DFT results

r2SCAN + transition-state theory with r2SCAN vibrations gives Ni2Al3 (P-3m1) (Al excess of 0.2 at.%) (remark: this method missed its lab check on diffusion in compounds; leaves out a mechanism that could be faster; a lower path may exist) a Arrhenius activation energy at 300 °C of the net-transport (not tracer) diffusivity of Ni (in the basal plane) of 2.70 eV, a log10 of the net-transport (not tracer) diffusivity of Ni in cm²/s at 100 °C (in the basal plane) of -40.9, a log10 of the net-transport (not tracer) diffusivity of Ni in cm²/s at 300 °C (in the basal plane) of -28.2, a log10 of the net-transport (not tracer) diffusivity of Ni in cm²/s at 400 °C (in the basal plane) of -24.7, a prefactor of the net-transport (not tracer) diffusivity of Ni (in the basal plane) of 3e-05 cm²/s and an activation volume of the net-transport (not tracer) diffusivity of Ni (in the basal plane) of 0.55 atomic volumes.